First-principles data

r2SCAN+rVV10 gives monoclinic Cs3TmBi2Se6 in C2/m, #12 (remark: 4f levels left out) an energy above hull of 0.0 meV/atom, a density of 6.18 g/cm³ and a formation energy with spin-orbit coupling of -1.248 eV/atom.